{"formula": "Au4Ag4Ge", "sg": "I4/mmm", "xc": "r²SCAN+SOC", "density of electronic states g(E) within roughly 0.2 eV on either side of the Fermi level [states/eV per atom]": 0.291}